First-principles data

| compound | space group | theory | remark | energy of mixing from Li2BiNbO6 and Ag2BiNbO6 in the R3 structure [meV/atom] |
|---|---|---|---|---|
| NbBiAgLiO6 | R3 | DFT (PBE) | doubtful: the cell and its end members may not have kept one structure | 21.82 |